Au3AsSe3 (R3c), compare: mixture; PBEsol against the same mixture; energy in PBEsol above the mixture of its competing phases 52 meV per atom
Li2Cr2Si2O11 (P1), compare: mixture; PBEsol against the same mixture; energy in PBEsol above the mixture of its competing phases 11 meV per atom
MgCo2NiC (P4/mmm), compare: mixture; PBEsol against the same mixture; energy in PBEsol above the mixture of its competing phases -59 meV per atom
YPdAs (P-62m), compare: mixture; PBEsol against the same mixture; energy in PBEsol above the mixture of its competing phases -40 meV per atom
NaBa2CuO4 (I4/mmm), compare: mixture; PBEsol against the same mixture; energy in PBEsol above the mixture of its competing phases -32 meV per atom
K4NbSb3O12 (R-3m), compare: mixture; PBEsol against the same mixture; energy in PBEsol above the mixture of its competing phases 24 meV per atom
TlLu(PO4)2 (C2/m), compare: mixture; PBEsol against the same mixture; energy in PBEsol above the mixture of its competing phases 44 meV per atom
pyrite-type MgO2, compare: mixture; PBEsol against the same mixture; energy in PBEsol above the mixture of its competing phases 93 meV per atom
YPt2Pb (P6_3/mmc), compare: mixture; PBEsol against the same mixture; energy in PBEsol above the mixture of its competing phases 59 meV per atom